Computed values

bcc W(110) under a thin melt-quenched Ta layer, layer of 28 atoms per nm², mean of 2 samples, 114 Å² surface cell by r2SCAN meta-GGA (remark: a learned potential made the layer; the samples are probably one ordered structure) => d(W–Ta), mean over bonds between added atoms and substrate 3.01 Å